Calculated properties

DD-r2SCAN gives Sc_Mg–Hᵢ in magnesia (space group #225) (lowest formation energy configuration for each q) (remark: not checked against measurements) a principal value of the isotropic elastic dipole tensor, P, for q = 0 (positive = expansive) of 12.7 eV.